## Mo2VGe2 (P4/mbm), double counting: fixed, bands: r2scan, kelvin: 600
r2SCAN+DMFT at 600 K with a fixed double counting, paramagnetic results
PM-state E_gap (DMFT): 0.0 eV
ratio of the DMFT effective mass to the band mass: 1.34
DMFT electronic specific heat coefficient per formula unit: 14.1 mJ/(mol K²)
largest PM-state long-lived site magnetic moment along one axis calculated with DMFT: 0.54 Bohr magnetons
largest equal-time local moment ⟨m_z²⟩^(1/2) from dynamical mean-field theory (DMFT): 1.98 Bohr magnetons

## Tl2Pd5NiH (P4/mmm), double counting: fixed, bands: r2scan, kelvin: 600
r2SCAN+DMFT at 600 K with a fixed double counting, paramagnetic results
PM-state E_gap (DMFT): 0.0 eV
largest PM-state long-lived site magnetic moment along one axis calculated with DMFT: 0.60 Bohr magnetons
largest equal-time local moment ⟨m_z²⟩^(1/2) from dynamical mean-field theory (DMFT): 1.03 Bohr magnetons

## MoTi2C3 (Pnma)
PBEsol+DMFT at 600 K with a fixed double counting, paramagnetic results
PM-state E_gap (DMFT): 0.0 eV
ratio of the DMFT effective mass to the band mass: 1.09
DMFT electronic specific heat coefficient per formula unit: 4.5 mJ/(mol K²)
largest equal-time local moment ⟨m_z²⟩^(1/2) from dynamical mean-field theory (DMFT): 1.72 Bohr magnetons
largest PM-state long-lived site magnetic moment along one axis calculated with DMFT: 0.06 Bohr magnetons

## TiHS (P-6m2), u: 9.0, double counting: fixed, bands: r2scan, kelvin: 600
r2SCAN+DMFT at 600 K with U = 9 eV and a fixed double counting, paramagnetic results
PM-state E_gap (DMFT): 0.0 eV
ratio of the DMFT effective mass to the band mass: 1.43
DMFT electronic specific heat coefficient per formula unit: 6.4 mJ/(mol K²)
largest PM-state long-lived site magnetic moment along one axis calculated with DMFT: 0.21 Bohr magnetons
largest equal-time local moment ⟨m_z²⟩^(1/2) from dynamical mean-field theory (DMFT): 1.58 Bohr magnetons

## Al2Be7CuMn2 (R-3m), double counting: fixed, bands: r2scan, kelvin: 600
r2SCAN+DMFT at 600 K with a fixed double counting, paramagnetic results
PM-state E_gap (DMFT): 0.0 eV
largest PM-state long-lived site magnetic moment along one axis calculated with DMFT: 0.95 Bohr magnetons
largest equal-time local moment ⟨m_z²⟩^(1/2) from dynamical mean-field theory (DMFT): 2.18 Bohr magnetons

## Mn3CrTiHf (R3m), double counting: fixed, bands: pbesol, kelvin: 600
PBEsol+DMFT at 600 K with a fixed double counting, paramagnetic results
PM-state E_gap (DMFT): 0.0 eV
ratio of the DMFT effective mass to the band mass: 1.94
DMFT electronic specific heat coefficient per formula unit: 45.2 mJ/(mol K²)
largest PM-state long-lived site magnetic moment along one axis calculated with DMFT: 0.98 Bohr magnetons
largest equal-time local moment ⟨m_z²⟩^(1/2) from dynamical mean-field theory (DMFT): 2.30 Bohr magnetons

## Fe4W3Ti (Im-3m), double counting: fixed, bands: r2scan, kelvin: 600
r2SCAN+DMFT at 600 K with a fixed double counting, paramagnetic results
PM-state E_gap (DMFT): 0.0 eV

## NbMn2 (P63/mmc), double counting: fixed, bands: pbesol, kelvin: 600
PBEsol+DMFT at 600 K with a fixed double counting, paramagnetic results
PM-state E_gap (DMFT): 0.0 eV
ratio of the DMFT effective mass to the band mass: 2.27
DMFT electronic specific heat coefficient per formula unit: 35.9 mJ/(mol K²)
largest PM-state long-lived site magnetic moment along one axis calculated with DMFT: 1.37 Bohr magnetons
largest equal-time local moment ⟨m_z²⟩^(1/2) from dynamical mean-field theory (DMFT): 2.48 Bohr magnetons

## Ni4N (Pm-3m)
r2SCAN+DMFT at 600 K with a fixed double counting, paramagnetic results
PM-state E_gap (DMFT): 0.0 eV
largest equal-time local moment ⟨m_z²⟩^(1/2) from dynamical mean-field theory (DMFT): 1.04 Bohr magnetons
largest PM-state long-lived site magnetic moment along one axis calculated with DMFT: 0.55 Bohr magnetons

## Ti3VN5 (Cm), double counting: following, bands: r2scan, kelvin: 600
r2SCAN+DMFT at 600 K, paramagnetic results
PM-state E_gap (DMFT): 0.0 eV
ratio of the DMFT effective mass to the band mass: 1.29
DMFT electronic specific heat coefficient per formula unit: 9.4 mJ/(mol K²)
largest PM-state long-lived site magnetic moment along one axis calculated with DMFT: 0.31 Bohr magnetons
largest equal-time local moment ⟨m_z²⟩^(1/2) from dynamical mean-field theory (DMFT): 1.69 Bohr magnetons

## TiMn2Ge (Fm-3m), double counting: fixed, bands: pbesol, kelvin: 600
PBEsol+DMFT at 600 K with a fixed double counting, paramagnetic results
PM-state E_gap (DMFT): 0.0 eV
ratio of the DMFT effective mass to the band mass: 2.51
DMFT electronic specific heat coefficient per formula unit: 33.2 mJ/(mol K²)
DMFT persistent local moment: 1.28 Bohr magnetons
instantaneous on-site magnetic moment m_inst (DMFT): 2.34 Bohr magnetons

## Fe3Co4In (Im-3m), double counting: fixed, bands: pbesol, kelvin: 600
PBEsol+DMFT at 600 K with a fixed double counting, paramagnetic results
PM-state E_gap (DMFT): 0.0 eV
largest PM-state long-lived site magnetic moment along one axis calculated with DMFT: 2.50 Bohr magnetons
largest equal-time local moment ⟨m_z²⟩^(1/2) from dynamical mean-field theory (DMFT): 2.73 Bohr magnetons